DFT results

tantalum monoarsenide [P-62m] / PBEsol / volume 19.6 Å^3/atom